CaMn$_2$Al$_9$ (P6/mmm)
functional: r²SCAN
bulk modulus: 77 GPa

Co$_2$Pt (Pnma)
functional: r²SCAN
bulk modulus: 219 GPa